Mn2Ni2PdCu (I4/mmm), I4/mmm order with 56% unlike pairs by r²SCAN → density 8.594 g/cm^3, ⟨dNN⟩ 2.536 angstrom, a 4.201 angstrom, c-axis lattice parameter 17.40 angstrom
CS2 (Cmce) by rVV10 → lowest optical phonon frequency at Γ (imaginary shown as negative) 42.14 1/cm
FeCoNi6 (P4/mmm) by PET-OMat-S (machine-learned potential) (remark: without LO-TO splitting) → top zone-centre optical mode 276 1/cm
ordered Si0.5Sn0.5 (P3m1), -1.5% biaxial strain in the (0001) plane by r²SCAN → a 4.185 angstrom, c-axis lattice parameter 34.99 angstrom, density 4.594 g/cm^3, ⟨dNN⟩ 2.577 angstrom, minimum first-shell coordination distance d_min of Si 2.576 angstrom, longest Si bond length in the first coordination shell 2.613 angstrom
Li2PdSe2 (Cmc21) by LDA (remark: doubtful: the gap is so narrow that the bands may be inverted) → directionally averaged hole effective mass (harmonic mean) 0.617 m_e
LiH4PCO3 (P21/c), +2.4% uniaxial strain along [010], other dimensions held by HSE06+D3(BJ) → calculated min. direct gap 7.694 eV, directionally averaged hole effective mass (harmonic mean) 3.743 m_e, strain energy 0.872 meV per atom, σ (uniaxial, tension positive) 1.270 GPa
Au8Ge (I4/mmm) by PBEsol (remark: without LO-TO splitting) → top zone-centre optical mode 127 1/cm
MoRu5 (Cmmm), at 6 GPa by r²SCAN (remark: doubtful: two programs disagree under PBEsol) → extinction coefficient k at 589 nm 5.354, extinction coefficient k at 193 nm 2.665